Calculated properties

According to r2SCAN+rVV10 on rescaled r2SCAN geometries, P bound to the Nb vacancy in hexagonal niobium disilicide (NbSi$_{2}$) (space group P6$_{2}$22, #180) (remark: not checked against measurements) has a base-10 logarithm of the number of vacancies per host atom needed to bind half of the phosphorus atoms at 100 °C of -34.1, a base-10 logarithm of the number of vacancies per host atom needed to bind half of the phosphorus atoms at 400 °C of -19.6 and a base-10 logarithm of the number of vacancies per host atom needed to bind half of the phosphorus atoms at 800 °C of -12.9.

At the DFT (r2SCAN) level, P trapped at a vacancy of Ti in TiSi (space group Pnma) (remark: not checked against measurements) shows a base-10 logarithm of the number of vacancies per host atom needed to bind half of the phosphorus atoms at 100 °C of -38.4, a base-10 logarithm of the number of vacancies per host atom needed to bind half of the phosphorus atoms at 400 °C of -21.4 and a base-10 logarithm of the number of vacancies per host atom needed to bind half of the phosphorus atoms at 800 °C of -13.6.

At the DFT (r2SCAN) level, P bound to the C vacancy in hexagonal tungsten carbide (WC) (space group P$\bar{6}$m2, #187) (remark: not checked against measurements; the small cell strains the interstitial, raising its energy) shows a base-10 logarithm of the number of vacancies per host atom needed to bind half of the phosphorus atoms at 100 °C of -100.0, a base-10 logarithm of the number of vacancies per host atom needed to bind half of the phosphorus atoms at 400 °C of -55.2 and a base-10 logarithm of the number of vacancies per host atom needed to bind half of the phosphorus atoms at 800 °C of -34.4.

According to r2SCAN+rVV10 on rescaled r2SCAN geometries, P trapped at a vacancy of Si in Ni2Si (space group Pnma) (remark: not checked against measurements; the lowest interstitial has a host atom off its site, which may take a high barrier to reach; in the undisturbed crystal it would dissolve less, bind to vacancies more strongly and perhaps move faster) has a base-10 logarithm of the number of vacancies per host atom needed to bind half of the phosphorus atoms at 100 °C of -70.0, a base-10 logarithm of the number of vacancies per host atom needed to bind half of the phosphorus atoms at 400 °C of -39.1 and a base-10 logarithm of the number of vacancies per host atom needed to bind half of the phosphorus atoms at 800 °C of -24.8.